First-principles data

Within HSE06, ZrPdCu4 [F-43m] is found to have a cell volume per atom of 14 Å³/atom.
Hf4MoPd [P4/mmm] was studied in PBEsol (remark: without LO-TO splitting), where its highest phonon wavenumber at q = 0 (without LO–TO splitting) equals 170 cm⁻¹.
Within r²SCAN-L, SrCaPb2TeSe2S [Pm] is found to have a theoretical bandgap energy of 1.9 eV.
Within PET-OMat-S (machine-learned potential), W2AlGaS8 [Cm] (+2.25% shear strain between [010] and [100]) (remark: without LO-TO splitting) is found to have a highest phonon wavenumber at q = 0 (without LO–TO splitting) of 437 cm⁻¹.
In3Al2P4Sb [R3m] ((0001) in-plane biaxial strain of +3%) was studied in r2SCAN, where its lattice strain Δd/d0 of the (0001) planes equals -1.534 %.
In4Se3S [Pm] was studied in r²SCAN+D3(BJ), where its volumetric mass density equals 5.226 g/cc, its average nearest-neighbor distance ⟨dNN⟩ equals 2.600 angstrom, its unit-cell parameter a equals 6.910 angstrom, its length of lattice vector b equals 3.992 angstrom, its c-axis lattice parameter equals 8.697 angstrom and its β (conventional cell) equals 105.3 deg.
Ba4H4At3Cl [I4mm] was studied in r²SCAN+SOC, where its cell volume per atom equals 30 Å³/atom.
Within r2SCAN, MgCdCu [P4/nmm] is found to have a volumetric mass density of 6.387 g/cc, an average nearest-neighbor distance ⟨dNN⟩ of 2.741 angstrom, a unit-cell parameter a of 3.147 angstrom, a c-axis lattice parameter of 10.52 angstrom and an average distance from the Cd site to its 14 nearest neighbors of 3.198 angstrom.
Within r2SCAN, Ga2AsSb [Cm] is found to have a shortest Sb–neighbor distance in the first coordination shell of 2.618 angstrom and a longest center-to-vertex distance in the Sb coordination polyhedron of 2.653 angstrom.
Within PBE0, LiAg2NbSe3S [Cm] is found to have a maximum phonon frequency at Γ (simulation cell) of 430.5 cm⁻¹ and a ΔE_mix vs. P-42m LiAg2NbSe4 and P-42m LiAg2NbS4 of -1.597 meV per atom.
Within HSE06+D3(BJ), Nb4Se3S5 [Cm] is found to have a heat of formation of -1.1 eV/atom.
Within r2SCAN, TaNiGa [F-43m] (-1% biaxial strain in the (001) plane) is found to have a cell volume per atom of 15 Å³/atom.
Within r2SCAN, Sr2MnO2Cl2 [I4/mmm] is found to have a highest spin moment of any atom of 4.234 Bohr magnetons.
Zr4TiNbN6 [P3m1] was studied in SevenNet-0 (machine-learned potential), where its B0 equals 263 GPa.
Within LDA, In3Ga5N8 [P3m1] is found to have an electron effective mass of 0.08 mₑ.
Within HSE06, CaNiZnAl2 [I4mm] (in the unit cell of SrNiZnAl2) is found to have a min. optical phonon freq. at Γ (imag. as negative) of 106.2 cm⁻¹.